DFT results

r2SCAN predicts that tetragonal elemental tantalum (No. 113) has a ∂Pa/∂T at constant strain at 300 K of 3.0 MPa/K, a ∂Pb/∂T at constant strain at 300 K of 3.0 MPa/K and a compressive thermal stress along c per unit temperature rise in a fixed cell at 300 K of 3.8 MPa/K. r2SCAN gives LaPd (No. 63) a ∂Pa/∂T at constant strain at 300 K of 2.4 MPa/K, a ∂Pb/∂T at constant strain at 300 K of 2.8 MPa/K and a compressive thermal stress along c per unit temperature rise in a fixed cell at 300 K of 3.0 MPa/K. r2SCAN gives Bi2Si3O9 (No. 176) a ∂Pa/∂T at constant strain at 300 K of 1.2 MPa/K, a ∂Pb/∂T at constant strain at 300 K of 1.2 MPa/K and a compressive thermal stress along c per unit temperature rise in a fixed cell at 300 K of 0.76 MPa/K. r2SCAN predicts that SiB3 (Imma) has a ∂Pa/∂T at constant strain at 300 K of 2.0 MPa/K, a ∂Pb/∂T at constant strain at 300 K of 1.7 MPa/K and a compressive thermal stress along c per unit temperature rise in a fixed cell at 300 K of 1.4 MPa/K. r2SCAN gives Li4TaNb3O12 (No. 146) a ∂Pa/∂T at constant strain at 300 K of 4.5 MPa/K, a ∂Pb/∂T at constant strain at 300 K of 4.5 MPa/K and a compressive thermal stress along c per unit temperature rise in a fixed cell at 300 K of 3.3 MPa/K. r2SCAN gives Ba2H3Br (No. 164) a ∂Pa/∂T at constant strain at 300 K of 2.1 MPa/K, a ∂Pb/∂T at constant strain at 300 K of 2.1 MPa/K and a compressive thermal stress along c per unit temperature rise in a fixed cell at 300 K of 2.1 MPa/K. r2SCAN+rVV10 predicts that chalcopyrite copper indium ditelluride has a ∂Pa/∂T at constant strain at 300 K of 1.4 MPa/K, a ∂Pb/∂T at constant strain at 300 K of 1.4 MPa/K and a compressive thermal stress along c per unit temperature rise in a fixed cell at 300 K of 1.3 MPa/K. r2SCAN predicts that CoSn2 (I4/mcm) has a ∂Pa/∂T at constant strain at 300 K of 5.3 MPa/K, a ∂Pb/∂T at constant strain at 300 K of 5.3 MPa/K and a compressive thermal stress along c per unit temperature rise in a fixed cell at 300 K of 4.6 MPa/K.